Calculated properties

non-crystalline SiO2 with 4.1 surface OH groups per square nanometer, reaction O-H* + RuO4 → O-RuO3(OH)* at a full inhibitor layer of benzotriazole (bound by benzotriazole + OH* → C6H4N3* + H2O; 2.1 per nm²), A = 1.45 nm², P = 10 Pa by transition-state theory on rev-vdW-DF2//r2SCAN+rVV10 (remark: not checked against measurements; one patch of a glass that a learned potential made; the slab has a lower form; with estimated vibrations) → common logarithm of the forward reaction rate coefficient (per second, from the adsorbed state) at 250 °C -1.7
EtNH2 adsorbed on Si(100)-(2×1), with one H on each dimer atom, non-dissociative adsorption, θ = 0.85 nm⁻² by r2SCAN+rVV10 → shortest intermolecular-type (nonbonded) H···H distance, adsorbed species to surface 2.20 angstrom
free-standing HfO2 slab (parent phase: polar orthorhombic Pca21, orientation: (111), cation layers: 3), polar axis ∥ c, H2O adsorbed on both sides (4 per side per 45 Å² cell), the positive side losing 1 H⁺ per cell to the negative side by HSE06 on r2SCAN+rVV10 geometries (remark: not checked against measurements) → E_surf (mean of both faces, relative to the crystal and free H2O at 0 K) -0.21 J/m², E_form from bulk monoclinic P21/c and free molecular H2O at 0 K -27.3 meV per cation, relative energy of the parent bulk polymorph, referenced to bulk monoclinic P21/c 72.4 meV per cation, H2O adsorption energy per cell relative to the bare film (negative = favorable) -8.401 eV
the aqueous cleavage of the Si-O bond of Si(OH)2F-OSiH3 (a cluster model of SiO2) by HF with HCl, 3 further explicit waters, etchant at 1 mol/L, its parts already together, associative path by r2SCAN-D4/SMD//B3LYP-D4 (remark: this method missed its lab check) → relative Gibbs energy of the pre-reactive complex (25 °C, separated reactants as zero) 12.0 kJ/mol, Gibbs energy of activation for TS1 measured from the separated reactants (Si-F formation and H transfer, 25 °C) 42.1 kJ/mol, ΔG for forming the first intermediate, an adduct, from the separate reactants at 25 °C 19.7 kJ/mol, ΔG‡(TS2, H transfer) measured from the separated reactants at 25 °C 28.1 kJ/mol, Gibbs free energy change from the separated reactants to the second intermediate, an adduct, at 25 °C 32.7 kJ/mol, ΔG(separated reactants → product complex) at 25 °C 4.0 kJ/mol
coincidence interface of Rh(111) with Ta-terminated WC-type TaN(0001), coincidence-site match of 16:13 surface cells, θ = 13.9°, TaN strain 1.5%, 1.5% by RPBE (remark: not checked against measurements; an idealized interface) → work of separation for cleavage within the Rh, with its interfacial layer left attached 2.70 J/m²
uncovered, distorted (100) face of TaN in its cubic phase, surface N atom (bonded to 4 Ta, and to B of the adsorbate; 0.2 Å above the adsorbate-free surface's top heavy atom) beside reacted B2H6 (rearranged), areal coverage of 0.65 per square nanometer by r2SCAN+rVV10 (remark: the thin slab distorts; the surface is metastable, as it has a lower form; other products may be lower) → min. N-Ta bond distance 2.21 angstrom, longest N–Ta bond 2.28 angstrom, N(surface)-B(adsorbate) bond distance 1.50 angstrom
the reaction Rh(CH3C(O)CHC(CH2)O)(acac)2* → Rh(acac)2* + CH3C(O)CHC(CH2)O* on Rh(111) precovered with 15.9 Si per nm², 1.57 nm² cell, acac: acetylacetonate by rev-vdW-DF2 (remark: this method missed its lab check on clean surfaces' barriers; the saddle has no imaginary mode on a rigid slab; the saddle is mainly another motion than the bond's breaking; it binds differently on the clean surface; the clean surface's cell may differ in width) → coverage-induced shift of the transition-state energy from its clean-surface value, both relative to the gas phase 0.11 eV
reaction CHNH2* → NH2* + CH* on Mo/Si-terminated tetragonal MoSi2(110) by optB88-vdW//rev-vdW-DF2 (remark: the same calculation in rev-vdW-DF2 missed its lab check) → activation energy (Ea) relative to the adsorbed reactant state 0.48 eV